DFT results

MoSe2, sheet | PW91 | E_vac − E_VBM 5.55 eV
GeSnSSe (R3m), (11-20) surface, 6.0 Å film | HSE06@PBE | E_vac − E_VBM 4.67 eV
Janus SnSSe (P3m1), sheet, 3L | LDA (remark: doubtful) | E_vac − E_VBM 6.78 eV
monoclinic PbSn2O3 (P21/m), sheet, 1L | LDA | E_vac − E_VBM 5.18 eV
Sn2GeSe6 (P-31m), sheet, 1 layer | LAK | E_vac − E_VBM 6.18 eV
silicon (Si), (001)-oriented surface, film thickness: 6.8 Å, termination: H | WC | E_vac − E_VBM 5.25 eV
alpha-cristobalite germanium dioxide (001), d_slab = 18.0 Å | PBE | E_vac − E_VBM 8.03 eV
InGa2AlS6 (Cm), sheet, 2 layers | revPBE+D3(BJ) (remark: doubtful) | E_vac − E_VBM 6.21 eV
orthorhombic hafnium germanate (HfGeO4) (Cmmm), (100)-oriented surface, d_slab = 6.6 Å | PBE | E_vac − E_VBM 7.99 eV
hexagonal potassium antimonide (0001), d_slab = 21.4 Å | PBE | E_vac − E_VBM 2.36 eV; vs experimental value: K3Sb (phase not stated): ionisation energy 2.6 eV (film, photoelectric threshold energy, photoemission threshold)
CrOCl (Pmmn), sheet, 2 layers | HSEsol | E_vac − E_VBM 7.57 eV
trigonal platinum disulfide (PtS2) (P-3m1), sheet, 5L | rev-vdW-DF2 | E_vac − E_VBM 5.32 eV